DFT results

Task: estimate the r²SCAN+rVV10 result for the reaction Si-O + HF → Si-F + H-O of one molecule with one Si-O bond in vitreous CaMgSi2O6 (encounter complex before reaction at one typical 1.65 Å bond, first shell of attacked Si: 4 O, of departing O: 2 Si, angle at O 121°) (remark: a learned potential made the glass; other bonds change too).
Answer: attacked-Si Bader charge 3.23 e, partial charge (Bader) on the leaving O -1.61 e, Bader charge of the fluorine from the molecule -0.82 e and Bader effective charge of the H atom that undergoes transfer 0.73 e

Q: What does r²SCAN+rVV10 give for the reaction Si-H + H2 → Si-H + H2 of one molecule with one Si-H bond in a-SiCN:H with 21 at.% H (modeled as Si46N32C26H28) (at one 1.47 Å bond picked for a low transition state, with the attacked Si bonded to 1 H, 2 N and 1 C, and the leaving H to 1 Si, at the transition state) (remark: the glass is a bond-switching model; the highest of 2 saddles; the H passes by way of another atom)?
A: The attacked-Si Bader charge is 2.78 e, the partial charge (Bader) on the leaving H is -0.44 e, the Bader charge on the attacking H atom of the molecule is -0.66 e and the Bader effective charge of the H atom that undergoes transfer is 0.31 e.

Q: What does r²SCAN+rVV10 give for the reaction Si-H + NH3 → Si-NH2 + H2 of one molecule with one Si-H bond in silicon-rich hydrogenated amorphous silicon nitride (SiN:H) with 13% H (modelled as Si52N56H16) (at one 1.48 Å bond picked as typical, with the attacked Si bonded to H at 1.48, N at 1.75, N at 1.76 and Si at 2.25 Å, and the leaving H to 1 Si, before the molecule comes) (remark: the glass is a bond-switching model)?
A: The attacked-Si Bader charge is 1.90 e and the partial charge (Bader) on the leaving H is -0.66 e.

Task: estimate the r²SCAN+rVV10 result for the reaction Si-O + HCl → Si-Cl + H-O of one molecule with one Si-O bond in amorphous Si4O5N2 (at one 1.61 Å bond picked as typical, with the attacked Si bonded to 2 O and 2 N, and the leaving O to 2 Si at an angle of 167° to the bond, before the molecule comes) (remark: a learned potential made the glass).
Answer: attacked-Si Bader charge 3.19 e and partial charge (Bader) on the leaving O -1.66 e